Formula & Space group & Case & Method & Substitutional energy [eV] \\
\hline
trigonal ordered PtS$_{0.5}$Se$_{0.5}$Te & No. 164 & point defect $\mathrm{Br_{S}}$, site fraction 1/6 & rev-vdW-DF2 & 0.4 \\